Simulation summary

At the r2SCAN+rVV10 level, the reaction SiH3Cl(g) → SiH3* + Cl* (dissociative adsorption) at the two atoms of one dimer (bare Si and bare Si) on Si(001)-(2×1) with all other surface sites capped by H (in-plane supercell area 2.36 nm²) shows a zero-point correction to the activation barrier (from the adsorbed state) of -0.02 eV, a zero-point correction to the transition-state energy (relative to the separated reactants) of 0.02 eV, a zero-point correction to the adsorption energy before reaction of 0.03 eV and a zero-point correction to the reaction energy (from the separated reactants to the product) of 0.02 eV.
At the r2SCAN+rVV10 level, the reaction Si-H* + Zr(NMe2)4 → Si-Zr(NMe2)3* + HNMe2 (ligand exchange on a hydrogen-ended surface) on H/Si0.5Ge0.5(100)-(2×1) with 1 H on every dimer atom (in-plane supercell area 1.22 nm²) (remark: one random arrangement of the alloy) shows a zero-point correction to the activation barrier (from the adsorbed state) of -0.03 eV, a zero-point correction to the transition-state energy (relative to the separated reactants) of -0.02 eV, a zero-point correction to the adsorption energy before reaction of 0.02 eV and a zero-point correction to the reaction energy (from the separated reactants to the separated products) of 0.11 eV.
At the r2SCAN+rVV10 level, the reaction O-H* + HfBr4 → O-HfBr3* + HBr (first ligand exchange) on α-cristobalite SiO2(101) with single silanols (one OH per surface Si) at 4.9 per nm² (in-plane supercell area 1.63 nm²) shows a zero-point correction to the activation barrier (from the adsorbed state) of -0.08 eV, a zero-point correction to the transition-state energy (relative to the separated reactants) of -0.06 eV, a zero-point correction to the adsorption energy before reaction of 0.03 eV and a zero-point correction to the reaction energy (from the separated reactants to the separated products) of -0.14 eV.